Calculated properties

ZrTeS (space group R3m); r2SCAN+rVV10; reflectance dip wavelength: 430 nm; R_min at the reflectivity dip: 25 %
Cs4OI2 (space group I4/mmm); r2SCAN+rVV10; effective mass of electrons in the (001) plane: 0.35 m₀; electron mass parallel to the c-axis: 0.46 m₀